r2SCAN run on ferruccite (NaBF4) (Cmcm) finished: conduction-band effective mass along c = 0.63 m0, electron mass parallel to the b-axis = 0.64 m0, electron effective mass along a = 0.64 m0
r²SCAN+rVV10 run on Bi2 Dy1 Rb3 Te6 (No. 12) finished: electron effective mass along a = 0.30 m0, electron mass parallel to the b-axis = 0.31 m0, out-of-plane (⊥ ab) electron effective mass m* = 7.1 m0
r2SCAN run on Ce1 Mg1 N1 P1 (No. 166) finished: electron eff. mass (ab plane) = 24 m0, conduction-band effective mass along c = 7.5 m0
r²SCAN+rVV10 run on Ag3 Br4 H1 (No. 4) finished: electron effective mass in a direction tilted 6 degrees from the a axis = 0.31 m0, effective mass of electrons in the plane perpendicular to that direction = 0.29 m0
r2SCAN run on SrCaCl2F2 (P4/nmm) finished: electron eff. mass (ab plane) = 0.49 m0, conduction-band effective mass along c = 1.2 m0
r²SCAN+U run on FeAu2InO6 (C2/c) finished: electron mass parallel to the b-axis = 0.71 m0, effective electron mass at 5° to the a* axis = 2.1 m0, m_e* at 5° from c = 25 m0
r2SCAN run on Tl3SrCd2F9 (P-3m1) finished: electron eff. mass (ab plane) = 0.61 m0, conduction-band effective mass along c = 0.58 m0
r²SCAN+rVV10 run on Cd5 Se1 Te4 (No. 156) finished: electron eff. mass (ab plane) = 0.13 m0, conduction-band effective mass along c = 0.18 m0